DFT results

PET-OMat-S (machine-learned potential) predicts that AlMo4Mg (C2/m, no. 12) (biaxial ε∥ = -2.4%, (001) plane) has a strain energy of 12.56 meV per atom and a ⟨σ∥⟩ (tension positive) of -5.157 GPa. r²SCAN+D3(BJ) predicts that InGaSe2 (R3m) (+1.5% uniaxial strain along [1-100]) has a strain energy of 1.331 meV per atom and a σ (uniaxial, tension positive) of 1.075 GPa. SevenNet-l3i5 (machine-learned potential) predicts that Pb6SeTe5 (P-3m1, no. 164) (+1% [11-20] uniaxial strain) has a strain energy of 0.432 meV per atom and a σ (uniaxial, tension positive) of 0.402 GPa. PET-OMAD-S (machine-learned potential) predicts that Ti2W (I4/mmm, no. 139) (biaxial ε∥ = +0.75%, (001) plane) has a strain energy of 0.614 meV per atom and a ⟨σ∥⟩ (tension positive) of 0.803 GPa. PET-OMAD-S (machine-learned potential) gives zinc tin nitride (R3m, no. 160) (biaxial ε∥ = -1%, (0001) plane) a strain energy of 2.665 meV per atom and a ⟨σ∥⟩ (tension positive) of -3.180 GPa. PBE gives spinel magnesium gallium oxide (biaxial ε∥ = -1%, (001) plane) a strain energy of 1.454 meV per atom and a ⟨σ∥⟩ (tension positive) of -2.007 GPa. SevenNet-0 (machine-learned potential) gives AlGaIn2N4 (I-4, no. 82) ([100]–[001] shear strain: +4.5%) a strain energy of 9.197 meV per atom and a σ_shear of 4.876 GPa. PET-OMat-S (machine-learned potential) gives ZrHf5CN5 (Cm, no. 8) (uniaxial strain ∥ [001]: -2.4%, transverse dimensions constant) a strain energy of 9.780 meV per atom and a σ (uniaxial, tension positive) of -11.25 GPa. r²SCAN gives a free-standing 2D crystal of Ga2In2SSe3 (both in-plane lattice constants changed by +4.8%) a strain energy of 36.24 meV per atom and an avg. in-plane σ2D (tension > 0) of 3.430 N/m. PET-OMat-S (machine-learned potential) predicts that Pd2CeSi2 (I4/mmm, no. 139) (biaxial ε∥ = -0.8%, (001) plane) has a strain energy of 0.892 meV per atom and a ⟨σ∥⟩ (tension positive) of -1.042 GPa. r²SCAN+D3(BJ) predicts that 2H-stannic sulfide (P-3m1, no. 164) (uniaxial strain ∥ [1-100]: +1%, transverse dimensions constant) has a strain energy of 0.904 meV per atom and a σ (uniaxial, tension positive) of 1.341 GPa. PBE gives titanium(IV) oxide(B) (C2/m, no. 12) (+1% [010] uniaxial strain) a strain energy of 0.784 meV per atom and a σ (uniaxial, tension positive) of 2.229 GPa.